crystal; functional; adatom–W bond length (shortest) at the most stable site [Å]; perpendicular height over the clean surface's highest atom, in the most favorable site [Å]; Bader charge at the lowest-energy site [e]; abs(ms) of the adatom from Hirshfeld partitioning, lowest-energy adsorption site [Bohr magnetons]
a single W adatom on W(110) under 3% of biaxial tension; r2SCAN+rVV10; 2.45; 1.78; -0.24; 0.00